LuTi2Al2Ga2 (space group Imm2) by DFT-LDA (remark: doubtful: it includes the strain energy of another functional's geometry) → heat of formation -0.5 eV per atom
rhombohedral SiP (space group R3m, rhombohedral) by RPA@r²SCAN → heat of formation -0.2 eV per atom; vs measured: SiP (Cmc21): formation enthalpy = -62 kJ/mol (298 K, relative to white phosphorus)
monoclinic PtCl3I (space group C2/m, monoclinic) by DFT-LDA (remark: doubtful: it includes the strain energy of another functional's geometry) → heat of formation -0.6 eV per atom
orthorhombic RbO (space group Cmce, orthorhombic) by DFT (PBEsol) → heat of formation -1.1 eV per atom; vs measured: Rb2O2 (Immm): formation enthalpy = -472 kJ/mol (298 K)
HfSiS4 (space group I41/amd) by DFT-LDA (remark: doubtful: it includes the strain energy of another functional's geometry) → heat of formation -1.1 eV per atom
rhombohedral Hf2BSe (space group R3m, rhombohedral) by AM05 (remark: doubtful: it includes the strain energy of another functional's geometry) → heat of formation -1.1 eV per atom
tetragonal GaTiO (space group P4/nmm, tetragonal) by rVV10 → heat of formation -1.3 eV per atom
CsCl-type SrTe (space group Pm-3m) by hybrid DFT (HSE06) (remark: doubtful: it includes the strain energy of another functional's geometry) → heat of formation -1.7 eV per atom
SiSn (space group Pnnm) by hybrid DFT (HSE06) (remark: doubtful: it includes the strain energy of another functional's geometry) → heat of formation 0.1 eV per atom
hexagonal W4Ni3 (space group P6/mmm, hexagonal) by BLYP (remark: doubtful: it includes the strain energy of another functional's geometry) → heat of formation 0.1 eV per atom
SrPd5 (space group P6/mmm) by r²SCAN+rVV10+SOC → heat of formation -0.4 eV per atom
tetragonal Mg4LaAg (space group P4/mmm, tetragonal) by DFT (PBEsol) → heat of formation -0.1 eV per atom
hexagonal TiVWN3 (space group P-6, hexagonal) by AM05 (remark: doubtful: it includes the strain energy of another functional's geometry) → heat of formation -1.2 eV per atom
chalcopyrite MgGeAs2 by DFT (r2SCAN) → heat of formation -0.4 eV per atom
monoclinic ZrAuGa (space group C2/m, monoclinic) by SevenNet-0 (machine-learned potential) → heat of formation -0.6 eV per atom
tetragonal NbCoPtSi2 (space group I-4m2, tetragonal) by DFT (r2SCAN) → heat of formation -0.5 eV per atom
rhombohedral Ti3VC2N2 (space group R-3m, rhombohedral) by MS-B86bl (remark: doubtful: it includes the strain energy of another functional's geometry) → heat of formation -1.1 eV per atom
tetragonal Be2STe (space group I-42d, tetragonal) by DFT (r2SCAN) → heat of formation -0.8 eV per atom
Hf2WSe4Te2 (space group P3m1) by r²SCAN+rVV10 → heat of formation -0.9 eV per atom
LaYCu2O2Te2 (space group P4mm) by MACE-MPA-0 (machine-learned potential) → heat of formation -1.9 eV per atom
hexagonal AgCu2Al (space group P-6m2, hexagonal) by mBEEF → heat of formation -0.1 eV per atom
CaAsO2Cl (space group P21/m) by SevenNet-0 (machine-learned potential) → heat of formation -2.0 eV per atom
tetragonal Rb2ZnBr4 (space group I4/mmm, tetragonal) by DFT-LDA → heat of formation -1.6 eV per atom
La2CdAl7 (space group P4mm) by hybrid DFT (HSE06) → heat of formation -0.4 eV per atom
MgCu4In (space group F-43m) by SG4 → heat of formation -0.1 eV per atom
monoclinic BaPO3 (space group C2/m, monoclinic) by hybrid DFT (HSE06) → heat of formation -2.0 eV per atom
cubic Pb2AlTaO6 (space group Fm-3m, cubic) by hybrid DFT (HSE06) → heat of formation -2.3 eV per atom
cubic LiScC (space group F-43m, cubic) by DFT-LDA → heat of formation -0.3 eV per atom
orthorhombic In5NAs4 (space group Imm2, orthorhombic) by hybrid DFT (HSE06) → heat of formation -0.2 eV per atom
antiperovskite Mg3NSb by TM → heat of formation -0.7 eV per atom
tetragonal TiRuSi (space group I4mm, tetragonal) by r²SCAN+D3(BJ)-ATM → heat of formation -0.7 eV per atom
orthorhombic TaCo5 (space group Cmmm, orthorhombic) by DFT (r2SCAN) → heat of formation 0.0 eV per atom